r2SCAN+rVV10 with HSE06 band edges gives the PdS(001) (P42/m)/BaSnO3(100) (Pm-3m) interface a hole barrier from PdS into BaSnO3 of 1.27 eV and an electron barrier from BaSnO3 into PdS of -0.432 eV.
r2SCAN+rVV10 with HSE06 band edges gives TbHg(110) (Pm-3m) on a Cu2SiS3(010) (Cc) substrate (remark: this method failed a lab check: a barrier's change between two metals on one substrate; 4f levels left out) an electron barrier height of 1.20 eV and a hole barrier height of 1.31 eV.
r2SCAN+rVV10 predicts that a film of YGe3(001) (Cmcm) on RbHoSe2(0001) (R-3m) has a shortest distance across the interface of 3.66 Å and an interfacial dipole energy of 2.44 eV.
r2SCAN+rVV10 gives a film of Ag2O3(010) (Fdd2) on AlP(100) (F-43m) an interface separation energy of 7.49 J/m², a shortest distance across the interface of 1.55 Å and an interfacial dipole energy of -0.466 eV.
r2SCAN+rVV10 predicts that a film of Mg(10-11) (P63/mmc) on CaPtO3(011) (Cmcm) (remark: this method failed a lab check: work of separation) has an interface separation energy of 3.50 J/m².
r2SCAN+rVV10 with HSE06 band edges gives Fdd2 Ag2O3(010) on I-42d CuGaSe2(103) a hole barrier from Ag2O3 into CuGaSe2 of -0.979 eV and an electron barrier from CuGaSe2 into Ag2O3 of -0.642 eV.
r2SCAN+rVV10 predicts that R-3m TlSbTe2(0001) on P43212 SiO2(100) has a shortest distance across the interface of 2.27 Å.
r2SCAN+rVV10 gives a film of Au(100) (Fm-3m) on TiAlN2(110) (P4/mmm) [rock salt (100)], coincidence cell 3 an interface separation energy of 1.88 J/m², a shortest distance across the interface of 2.53 Å and a V_CPD of 2.82 eV.
r2SCAN+rVV10 predicts that a film of Al(111) (Fm-3m) on Te2O5(001) (P21) has a shortest distance across the interface of 1.80 Å and an interfacial dipole energy of -1.89 eV.
r2SCAN gives tetragonal Fe4Si [I4/m, No. 87] a cell volume per atom of 12 A^3/atom.
r2SCAN predicts that trigonal SrMgO2 [P3121, No. 152] has a G-modulus of 42 GPa and a Young's modulus (Y) of 110 GPa.
r2SCAN+rVV10 with HSE06 band edges predicts that the ZnSe(111)A (F-43m)/SnSe2(0001) (P-3m1) interface has a hole barrier from ZnSe into SnSe2 of 0.650 eV and an electron barrier from SnSe2 into ZnSe of 1.72 eV.
r2SCAN+rVV10 predicts that a film of Y4C5(010) (Pbam) on ZnSb(001) (Pbca) has a shortest distance across the interface of 2.03 Å.
r2SCAN+rVV10 predicts that a film of Nb(110) (Im-3m) on LaRu2(111) (Fd-3m) has an interface separation energy of 3.44 J/m², a shortest distance across the interface of 2.48 Å and a V_CPD of 2.60 eV.
r2SCAN+rVV10 with HSE06 band edges gives the Bi2Al4O9(010) (Pbam)/Ge(110) (Fd-3m) interface, coincidence cell 2 a hole barrier from Bi2Al4O9 into Ge of -3.13 eV and an electron barrier from Ge into Bi2Al4O9 of 0.0572 eV.
r2SCAN+rVV10 gives a film of W5Si3(110) (I4/mcm) on AlP(110) (F-43m) (remark: this method failed a lab check: work of separation) an interface separation energy of 2.25 J/m².
r2SCAN+rVV10 predicts that a film of InNbO4(110) (P2/c) on ZnS(110) (F-43m) has an interface separation energy of 1.12 J/m², a shortest distance across the interface of 2.03 Å and an interfacial dipole energy of -0.588 eV.
r2SCAN+rVV10 predicts that a film of NbSb2(001) (C2/m) on YNiBi(110) (F-43m) (remark: this method failed a lab check: work of separation) has an interface separation energy of 1.95 J/m².
r2SCAN+rVV10 predicts that a film of CaHCl(001) (P4/nmm) on Ga2O3(100) (C2/m) has an interface separation energy of 0.262 J/m², a shortest distance across the interface of 3.09 Å and an interfacial dipole energy of -0.407 eV.
r2SCAN+rVV10 with HSE06 band edges gives Mo5Ge3(110) (I4/mcm) on an AlAsO4(01-12) (P3121) substrate (remark: this method failed a lab check: a barrier's change between two metals on one substrate) an electron barrier height of 1.68 eV and a hole barrier height of 4.55 eV.
r2SCAN+rVV10 with HSE06 band edges gives the ZnTe(110) (F-43m)/BaHI(001) (P4/nmm) interface a hole barrier from ZnTe into BaHI of 0.797 eV and an electron barrier from BaHI into ZnTe of -0.662 eV.
r2SCAN+rVV10 gives a film of Dy(10-10) (P63/mmc) on GeAsSe(001) (Pnna) (remark: this method failed a lab check: work of separation) an interface separation energy of 3.75 J/m².
r2SCAN+rVV10 predicts that a film of RuSb2(101) (Pnnm) on Ag3PS4(100) (Pmn21) has an interface separation energy of 1.15 J/m², a shortest distance across the interface of 2.39 Å and an interfacial dipole energy of -0.0878 eV.
r2SCAN+rVV10 with HSE06 band edges gives Ag(111)/SnO2(100) (rutile structure) an electron barrier height of -0.633 eV. As measured, Ag on SnO2 has a Schottky barrier for electrons of 0.65 eV (298 K, photoresponse).